hydroxylated (0001) surface of α-Al2O3 with a bridging OH density of 15.3 nm⁻², reaction CoCp(CO)2 → Co(C5H5)(CO)* + CO (neutral ligand's displacement), 1.37 nm² cell | r2SCAN+rVV10 | interatomic distance of the newly created Co-O bond in the reaction product: 2.04 Å